When As2CdPb (space group I-42d) is calculated with r2SCAN+rVV10+SOC, the V/N is 29 Å3/atom.
When IrLiSiTi (space group F-43m) is calculated with SCAN+rVV10, the V/N is 13 Å3/atom.
When Li2MgCl4 (space group Cmmm) is calculated with PBEsol, the frequency of the lowest Γ-point optical mode (negative values denote imaginary frequencies) is 106.3 cm^-1.
When Ag2HgGeSe3Te (space group Cm) is calculated with HSEsol, the calculated direct band gap is 0.269 eV.
We ran HSE06 on Al3In4P6Sb (space group R3m) and found that its calculated direct band gap is 1.169 eV.
We ran PET-OMat-S (machine-learned potential) on Ni3S4Sn (space group P-43m) and found that its frequency of the lowest Γ-point optical mode (negative values denote imaginary frequencies) is 71.24 cm^-1.
When CoGa2Zr (space group Cmcm) is calculated with PET-OMat-S (machine-learned potential), the modulus of rigidity (Hill average) is 58.99 GPa, the VRH Young's modulus is 153.7 GPa, the Poisson's ratio (Hill) is 0.303, the longitudinal sound speed in the polycrystalline material is 5.196 km s⁻¹, the polycrystalline transverse sound velocity is 2.763 km s⁻¹ and the ΘD (elastic) is 368.2 K.
We ran BEEF-vdW on BaTeSe2 (space group P4mm) and found that its formation enthalpy is -1.1 eV/atom.